First-principles data

Task: estimate the PET-OMAD-S+D3(BJ) (machine-learned potential) result for Sc₂InYN₄ (scandium indium yttrium nitride) (space group P4mm, #99).
Answer: E_f -1.6 eV/atom

Q: What does PBEsol+SOC give for TiWP₂ (titanium tungsten phosphide) (space group P3̄m1, #164)?
A: The E_f is -0.8 eV/atom.

Task: estimate the HSE result for LiFePb₂O₆ (lithium iron lead oxide) (space group R3, #146) (remark: doubtful).
Answer: E_f -1.2 eV/atom

Task: estimate the SevenNet-l3i5 (machine-learned potential) result for ordered MnAs₃.₅P₀.₅ (space group P1, #1).
Answer: E_f -0.1 eV/atom